First-principles data

[HSEsol] BaCuScS3 (Cmcm): energy of formation = -1.90 eV per atom
[PBE force theorem, Monte Carlo] tetragonal Ru4FeHfGe2 (I41/amd), transition: Curie: Curie temperature by the force theorem = 410 K
[DFT (r2SCAN)] TcCl2F2 (P-421m): volume = 18.9 Å³ per atom
[spin-polarised G0W0 from r2SCAN] CrVO3 (R3c), start: r²SCAN: margin from the conduction edge up to the lowest empty d level by G0W0 from r2SCAN = 0.00 eV
[DFT-PBE] SnTe2S6 (P-31m): volume = 28.7 Å³ per atom
[DFT (r2SCAN)] Gd2Pd2Sn (P4/mbm): shear modulus = 32 GPa, Young's modulus = 86 GPa
[DFT (r2SCAN)] tetragonal MnLuSi (P4/nmm): net moment = 0.00 μB per atom
[vdW-DF-cx] tetragonal LuOI (P4/nmm): density = 7.89 g/cm³, energy above competing phases = -98 meV/atom
[DFT (r2SCAN)] monoclinic NbGaO4 (C2/m): density = 5.04 g/cm³, energy above competing phases = -11 meV/atom, cohesive energy = 6.00 eV/atom
[DFT (r2SCAN)] rhombohedral WTiLi2O6 (R3): density = 5.68 g/cm³, energy above competing phases = 11 meV/atom, cohesive energy = 5.97 eV/atom
[DFT (r2SCAN)] triclinic Mn4Cr2Li7P6 (P1): energy of formation = -0.68 eV per atom
[DFT (r2SCAN)] tetragonal AlZn2NaS4 (I-42m): volume = 21.1 Å³ per atom
[hybrid DFT (HSE06)] MgAl2O3(OH)2 (C2/m): calculated least direct gap = 7.09 eV
[DFT-PBE] rhombohedral Ti2FeMgO6 (R3): density = 4.28 g/cm³, energy above competing phases = 60 meV/atom, cohesive energy = 6.13 eV/atom, states at Fermi level = 0.19 per eV per atom
[DFT (r2SCAN)] rhombohedral Na2PbC2O6 (R-3): calculated band gap = 3.81 eV
[DFT (r2SCAN)] trigonal CaCO3 (P321): shear modulus = 28 GPa, Young's modulus = 75 GPa [lab value: CaCO3 (R-3c): Young's modulus = 88.3 GPa (polycrystal, compacted powder, extrapolated to zero porosity, four-point beam bending); CaCO3 (calcite, R-3c): shear modulus = 32 GPa (isotropic polycrystal average)]